Calculations on Ba3IrO6 in C2/m with DFT (r2SCAN) yield a calculated density of 6.91 g cm⁻³, an energy above the convex hull of competing phases of -8 meV atom⁻¹ and a cohesive energy of 5.25 eV atom⁻¹. Calculations on Sr3SbN in P63/mmc with DFT (r2SCAN) yield a calculated density of 4.61 g cm⁻³, an energy above the convex hull of competing phases of 25 meV atom⁻¹ and a cohesive energy of 3.65 eV atom⁻¹. Calculations on Mg15Si in P-6m2 with DFT (r2SCAN) yield a calculated density of 1.87 g cm⁻³, an energy above the convex hull of competing phases of 68 meV atom⁻¹, a cohesive energy of 1.87 eV atom⁻¹ and a density of states at the Fermi level of 0.42 per eV per atom. With r2SCAN+rVV10, we obtain for Ag2HgSnSe2S2 in Pc a calculated density of 6.06 g cm⁻³, an energy above the convex hull of competing phases of 25 meV atom⁻¹ and a cohesive energy of 3.02 eV atom⁻¹. Calculations on HfTiZnN in Cmcm with DFT (r2SCAN) yield a calculated density of 9.05 g cm⁻³, an energy above the convex hull of competing phases of 131 meV atom⁻¹, a cohesive energy of 5.38 eV atom⁻¹ and a density of states at the Fermi level of 0.53 per eV per atom. Calculations on AgCoPO4 in P-1 with r2SCAN+U+rVV10 yield a calculated density of 5.42 g cm⁻³ and an energy above the convex hull of competing phases of -16 meV atom⁻¹. With r2SCAN+rVV10, we obtain for Ruddlesden-Popper SrLa2Al2O7 a calculated density of 6.14 g cm⁻³, an energy above the convex hull of competing phases of 7 meV atom⁻¹ and a cohesive energy of 6.74 eV atom⁻¹. With DFT (r2SCAN), we obtain for TaGe in Pnma a calculated density of 12.70 g cm⁻³, an energy above the convex hull of competing phases of 264 meV atom⁻¹, a cohesive energy of 5.99 eV atom⁻¹ and a density of states at the Fermi level of 0.67 per eV per atom. With DFT (r2SCAN), we obtain for KLiBeF4 in P63 a calculated density of 2.32 g cm⁻³, an energy above the convex hull of competing phases of -1 meV atom⁻¹ and a cohesive energy of 4.72 eV atom⁻¹. Calculations on CaAl2Si2-type BaMg2As2 in P-3m1 with DFT (r2SCAN) yield a calculated density of 4.13 g cm⁻³, an energy above the convex hull of competing phases of -123 meV atom⁻¹ and a cohesive energy of 3.39 eV atom⁻¹. Calculations on WAl6Ge in P312 with DFT (r2SCAN) yield a calculated density of 5.56 g cm⁻³, an energy above the convex hull of competing phases of 119 meV atom⁻¹, a cohesive energy of 4.19 eV atom⁻¹ and a density of states at the Fermi level of 0.27 per eV per atom. With r2SCAN+rVV10, we obtain for tristrontium aluminate (Sr3Al2O6) in I4/mmm a calculated density of 4.88 g cm⁻³, an energy above the convex hull of competing phases of 26 meV atom⁻¹ and a cohesive energy of 6.00 eV atom⁻¹. With DFT (r2SCAN), we obtain for wolframite-type nickel tungstate a calculated density of 8.00 g cm⁻³ and an energy above the convex hull of competing phases of -60 meV atom⁻¹. With DFT (r2SCAN), we obtain for PrPd2Si in Pnma a calculated density of 8.44 g cm⁻³, an energy above the convex hull of competing phases of 3 meV atom⁻¹ and a density of states at the Fermi level of 0.41 per eV per atom. Calculations on (NH4)2Cu(C2O4)2 in P21/c with r2SCAN+rVV10 yield a calculated density of 2.17 g cm⁻³, an energy above the convex hull of competing phases of 60 meV atom⁻¹ and a cohesive energy of 4.64 eV atom⁻¹. Calculations on sodium silicide (NaSi) in C2/c with DFT (r2SCAN) yield a calculated density of 1.79 g cm⁻³, an energy above the convex hull of competing phases of -62 meV atom⁻¹ and a cohesive energy of 2.94 eV atom⁻¹. When CuSe (P63/mmc) is measured, the density is 6.03 g/cm³ (α, klockmannite, directly measured density) and the cohesive energy is 603 kJ/mol (heats of formation). With DFT (r2SCAN), we obtain for hexagonal copper(II) selenide a calculated density of 5.95 g cm⁻³, an energy above the convex hull of competing phases of 22 meV atom⁻¹, a cohesive energy of 3.39 eV atom⁻¹ and a density of states at the Fermi level of 0.29 per eV per atom. With DFT (r2SCAN), we obtain for MnN in F-43m a calculated density of 5.22 g cm⁻³, an energy above the convex hull of competing phases of 149 meV atom⁻¹, a cohesive energy of 4.45 eV atom⁻¹ and a density of states at the Fermi level of 0.69 per eV per atom. Calculations on Zr4ZnGa3 in Pmm2 with DFT (r2SCAN) yield a calculated density of 6.91 g cm⁻³, an energy above the convex hull of competing phases of 28 meV atom⁻¹, a cohesive energy of 4.69 eV atom⁻¹ and a density of states at the Fermi level of 0.64 per eV per atom. With r2SCAN+rVV10, we obtain for Ho3ScO6 in R-3 a calculated density of 7.67 g cm⁻³ and an energy above the convex hull of competing phases of -7 meV atom⁻¹. With DFT (r2SCAN), we obtain for Ca2TiO4 in I4/mmm a calculated density of 3.68 g cm⁻³, an energy above the convex hull of competing phases of 43 meV atom⁻¹ and a cohesive energy of 6.23 eV atom⁻¹. With DFT (r2SCAN), we obtain for ytterbium tantalate (YbTaO4) in P2/c a calculated density of 9.73 g cm⁻³, an energy above the convex hull of competing phases of -57 meV atom⁻¹ and a cohesive energy of 6.92 eV atom⁻¹. Calculations on InSbTe3 in R3m with r2SCAN+rVV10 yield a calculated density of 6.37 g cm⁻³, an energy above the convex hull of competing phases of 18 meV atom⁻¹ and a cohesive energy of 2.83 eV atom⁻¹. Calculations on SrH2Cl4 in Fddd with r2SCAN+rVV10 yield a calculated density of 2.49 g cm⁻³, an energy above the convex hull of competing phases of 46 meV atom⁻¹ and a cohesive energy of 3.27 eV atom⁻¹. With r2SCAN+rVV10, we obtain for SnSbSe in C2/m a calculated density of 5.57 g cm⁻³, an energy above the convex hull of competing phases of 139 meV atom⁻¹ and a cohesive energy of 3.17 eV atom⁻¹. With DFT (r2SCAN), we obtain for NaAgCdSe2 in P3m1 a calculated density of 5.51 g cm⁻³, an energy above the convex hull of competing phases of 16 meV atom⁻¹ and a cohesive energy of 2.75 eV atom⁻¹. With DFT (r2SCAN), we obtain for TcAl in P4/mmm a calculated density of 7.39 g cm⁻³, an energy above the convex hull of competing phases of 206 meV atom⁻¹ and a density of states at the Fermi level of 0.86 per eV per atom. Calculations on NaVO2 in R-3m with DFT (r2SCAN) yield a calculated density of 4.27 g cm⁻³ and an energy above the convex hull of competing phases of -47 meV atom⁻¹. Calculations on Sc5Al in P21/m with DFT (r2SCAN) yield a calculated density of 3.05 g cm⁻³, an energy above the convex hull of competing phases of 25 meV atom⁻¹, a cohesive energy of 4.13 eV atom⁻¹ and a density of states at the Fermi level of 0.98 per eV per atom. With r2SCAN+rVV10, we obtain for CaAg2SnS4 in I-42m a calculated density of 4.16 g cm⁻³, an energy above the convex hull of competing phases of 79 meV atom⁻¹ and a cohesive energy of 3.82 eV atom⁻¹. With r2SCAN+rVV10, we obtain for Cs2PbO2 in P-1 a calculated density of 6.04 g cm⁻³, an energy above the convex hull of competing phases of -15 meV atom⁻¹ and a cohesive energy of 3.48 eV atom⁻¹. With DFT (PBEsol), we obtain for La3Ni2Ge2 in Pbcm a calculated density of 7.64 g cm⁻³, an energy above the convex hull of competing phases of 13 meV atom⁻¹ and a density of states at the Fermi level of 0.84 per eV per atom.